Computed values

Bi<sub>2</sub>In<sub>4</sub>SeS (space group F222)
functional: HSE
computed bandgap energy: 0.00 eV

ScLa<sub>4</sub>Mg<sub>3</sub> (110) surface (space group P4/mmm), 11.0 Å film
functional: GGA-PBEsol
surface energy σ: 0.90 J m-2

kermesite (antimony oxysulfide), 2D form, 1 layer
functional: HSE06+D3(BJ)
remark: doubtful: it includes the strain energy of another functional's geometry
formation energy: -0.54 eV/atom

TlLi<sub>2</sub>Cl<sub>3</sub> (010) surface (space group Immm), 5.1 Å film
functional: HISS
computed bandgap energy: 5.87 eV

NbTaY<sub>2</sub>Si<sub>2</sub> (space group P-4m2), neutral V<sub>Y</sub>, 24-atom cell, from the pure elements
functional: GGA-PBEsol
defect formation enthalpy ΔH<sub>f</sub>: 3.64 eV

TaNbC2 (space group I41/amd), (101) surface, 11.9 Å film
functional: r²SCAN
average nearest-neighbor distance: 2.129 Å
geometric slab thickness excluding atomic radii: 11.04 Å
shortest interatomic distance: 2.014 Å

ZnLaAsN (space group P6<sub>3</sub>mc), neutral V<sub>N</sub>, 32-atom cell
functional: r²SCAN
density of states N(E) averaged over approximately E<sub>F</sub> ± 0.4 eV: 0.604 states/eV per atom

Ga<sub>3</sub>PAs<sub>2</sub> (100) surface (space group C2), 11.8 Å film
functional: r²SCAN
computed bandgap energy: 1.22 eV

GaIn<sub>2</sub>Sc<sub>5</sub>N<sub>8</sub> (space group Cm), neutral V<sub>N</sub> (site 6 of 8), 32-atom cell, from the pure elements
functional: HSE
remark: doubtful: it includes the strain energy of another functional's geometry
defect formation enthalpy ΔH<sub>f</sub>: 2.98 eV

InY<sub>5</sub>Se<sub>4</sub> (110) surface (space group I4/m), 12.9 Å film
functional: r2SCAN+D3(BJ)-ATM
density of states N(E) averaged over approximately E<sub>F</sub> ± 0.2 eV: 0.358 states/eV per atom

Ga<sub>2</sub>In<sub>3</sub>Sb<sub>5</sub> (space group I-4m2)
functional: GGA-PBEsol
lowest ω<sub>opt</sub>(Γ) (< 0 if imaginary): 33.56 cm⁻¹

CsRbBr2F2 (space group Cmcm)
functional: HLE17
electron effective mass m*: 2.66 m_e

Np2Pd2In (space group P4/mbm), (100) surface, 3.8 Å film
functional: LDA
remark: not the ground state; doubtful: this method may have relaxed the cell to another structure than the given one
workfunction: 3.77 eV

MgAl2O4 (space group Cmcm), Mo substituting for Al, 1 in 12
functional: r2SCAN+D3(BJ)
total spin moment m<sub>s</sub> of the cell: 3 μB
highest spin magnetic moment among all atomic sites: 1.827 μB

hexalithium uranate (Li<sub>6</sub>UO<sub>6</sub>) (space group R-3m), (10-11) facet, 5.2 Å film
functional: HSE
computed bandgap energy: 4.15 eV

AlGa<sub>3</sub>Pt<sub>2</sub>Sc<sub>2</sub> (space group Cm), neutral V<sub>Sc</sub> (next to 3 Al, 7 Ga and 3 Pt), 32-atom cell
functional: optB88-vdW
density of states N(E) averaged over approximately E<sub>F</sub> ± 0.4 eV: 0.482 states/eV per atom